Calculated properties

F interstitial in a stack of monoclinic HfO2(010) between two TiN(001) electrodes, at interface 1, 2.0 Å away from the last atomic plane of the electrode, 9.4×10¹³ cm⁻²
functional: LAK
remark: one site in one model; the defect moves or rebonds away from this site; includes another atom's leaving its site; includes a wider rearrangement of the stack; not checked against measurements
formation energy at the Fermi energy of the electrode, using the F2 molecule as the chemical potential reference: -5.97 eV

N substituting for O in amorphous Al2O3 sandwiched between Mo(110) electrodes, site in the amorphous Al2O3 film with 3 Al bonds, 4.9 Å from the electrode's outermost plane at interface 1, 8.9×10¹³ cm⁻²
functional: LAK
remark: one site in one model; includes a wider rearrangement of the stack; not checked against measurements
defect formation energy for electrons exchanged with the electrode Fermi level, with respect to N2 and O2 molecules: 3.86 eV

F substituting for O in amorphous HfO2 sandwiched between Ru(0001) electrodes, 3.0 Å from the electrode's outer plane at interface 1, in the amorphous HfO2, at a site bonded to 3 Hf + 1 Ru, 10.5×10¹³ per cm²
functional: HSE06
remark: one site in one model; the defect moves or rebonds away from this site; includes another atom's leaving its site; includes a wider rearrangement of the stack; run without spin; not checked against measurements
defect formation energy for electrons exchanged with the electrode Fermi level, with respect to F2 and O2 molecules: -0.79 eV

F-substituted O site in an a-ZrO2 stack with TiN(001) electrodes on both sides and 5.2 more O per square nanometre, distance to the outermost electrode plane 1.9 Å, interface 1, neighbours: 1 Ti, 2 Zr, sheet density 8.6×10¹³ cm⁻²
functional: HSE06
remark: one site in one model; not checked against measurements
defect formation energy for electrons exchanged with the electrode Fermi level, with respect to F2 and O2 molecules: -0.32 eV

oxygen vacancy in an O-rich Ru(0001)/a-SiO2/Ru(0001) stack (1.1 additional O per nm²), site in the amorphous SiO2 film with 2 Si bonds, 8.0 Å from the electrode's outermost plane at interface 2, 10.5×10¹³ cm⁻²
functional: r2SCAN
remark: one site in one model; not checked against measurements
formation energy at the Fermi energy of the electrode, using the O2 molecule as the chemical potential reference: 5.71 eV
scavenging energy for moving this site's O to an interstitial site inside the electrode (negative = favourable): 6.65 eV
energy cost of taking O from this site to the nearer interface (negative = energy gain): 2.69 eV

B_i in the Mo(110)-electrode/amorphous SiO2/Mo(110)-electrode stack with 1.8 nm⁻² of excess O, at interface 1, 1.7 Å away from the last atomic plane of the electrode, 8.9×10¹³ cm⁻²
functional: LAK
remark: one site in one model; includes a wider rearrangement of the stack; not checked against measurements
formation energy at the electrode's Fermi level (against α-rhombohedral B): -0.56 eV

an N vacancy in a stack of amorphous HfO2 between TaN(001) electrodes, 4.5 Å inside the electrode from interface 1, at a site bonded to 6 Ta, 8.0×10¹³ per cm²
functional: PBEsol
remark: one site in one model; not checked against measurements
formation energy at the Fermi energy of the electrode, using the N2 molecule as the chemical potential reference: 1.42 eV

ruthenium-electrode stack, Ru(0001)/a-Al2O3/Ru(0001), with one oxygen vacancy, site in the amorphous Al2O3 film with 3 Al bonds, 5.4 Å from the electrode's outermost plane at interface 1, 10.5×10¹³ cm⁻²
functional: r2SCAN
remark: one site in one model; only metastable here; includes a wider rearrangement of the stack; not checked against measurements
formation energy at the Fermi energy of the electrode, using the O2 molecule as the chemical potential reference: 6.54 eV
scavenging energy for moving this site's O to an interstitial site inside the electrode (negative = favourable): 7.48 eV
energy cost of taking O from this site to the nearer interface (negative = energy gain): 3.42 eV